First-principles data

ordered Hf0.6Zr0.4N (C2/m), -3% uniaxial strain along [100], other dimensions held by DFT-PBE => density of states N(E) averaged over approximately E_F ± 0.2 eV 0.316 states/eV per atom, E_strain 14.99 meV atom⁻¹, uniaxial stress σ (positive in tension) -13.75 GPa
PtNiGeSi (Pmc21), +0.75% shear strain between [001] and [100] by DFT-PBEsol => density of states N(E) averaged over approximately E_F ± 0.2 eV 0.255 states/eV per atom, E_strain 0.225 meV atom⁻¹, shearing stress 0.704 GPa
CrW3C2N2 (Fmm2), +2.4% biaxial strain in the (001) plane by WC => density of states N(E) averaged over approximately E_F ± 0.2 eV 0.407 states/eV per atom
SrCaMn2Bi4 (P4mm), -1.2% uniaxial strain along [100] by DFT-PBEsol (remark: not the ground state; doubtful) => density of states N(E) averaged over approximately E_F ± 0.2 eV 0.643 states/eV per atom
PdFeGeSi (P2_1) by DFT-PBE (remark: doubtful) => density of states N(E) averaged over approximately E_F ± 0.2 eV 0.293 states/eV per atom
VMoN2 (P-6m2), +1.5% uniaxial strain along [11-20] by DFT (r2SCAN) => density of states N(E) averaged over approximately E_F ± 0.2 eV 0.492 states/eV per atom, average Fermi velocity 4.091 10⁵ m/s
lanthanum aluminum boride La3AlB (Pm-3m) by DFT-PBE => density of states N(E) averaged over approximately E_F ± 0.2 eV 1.029 states/eV per atom, shear modulus (VRH average) 24.95 GPa, E_VRH 63.28 GPa, elastic stiffness c11 81.72 GPa, elastic stiffness c12 27.28 GPa, elastic stiffness c44 23.55 GPa
silver lead arsenide AgPbAs (P4_2/mmc) by DFT-PBE => density of states N(E) averaged over approximately E_F ± 0.2 eV 0.259 states/eV per atom
cobalt palladium nickel germanide CoPdNi2Ge4 (Pm) by DFT (r2SCAN) => density of states N(E) averaged over approximately E_F ± 0.2 eV 0.295 states/eV per atom
copper palladium nitride Cu3PdN (Pm-3m), -1.5% biaxial strain in the (110) plane by DFT-PBE => density of states N(E) averaged over approximately E_F ± 0.2 eV 0.106 states/eV per atom, E_strain 3.966 meV atom⁻¹, average in-plane stress (tensile positive) -3.529 GPa
PtOTe (P3m1) by r²SCAN+rVV10 => density of states N(E) averaged over approximately E_F ± 0.2 eV 0.077 states/eV per atom
NbZrCN (R3m) by LAK => density of states N(E) averaged over approximately E_F ± 0.2 eV 0.349 states/eV per atom, average Fermi velocity 6.314 10⁵ m/s
Fe-Pt-Cu compound Fe2Pt2Cu3 (I4/mmm) by DFT-PBEsol => density of states N(E) averaged over approximately E_F ± 0.2 eV 0.556 states/eV per atom, spin polarization near the Fermi level -38.57 %, maximum site-projected spin moment 2.866 Bohr magnetons
HfTiN2 (P4/mmm) by DFT (LDA) => density of states N(E) averaged over approximately E_F ± 0.2 eV 0.382 states/eV per atom, average Fermi velocity 7.830 10⁵ m/s
tantalum niobium carbide TaNbC (P3m1), +0.75% biaxial strain in the (0001) plane by DFT (r2SCAN) => density of states N(E) averaged over approximately E_F ± 0.2 eV 0.259 states/eV per atom
AlB4As5 (R3m) by rev-vdW-DF2 => density of states N(E) averaged over approximately E_F ± 0.2 eV 0.061 states/eV per atom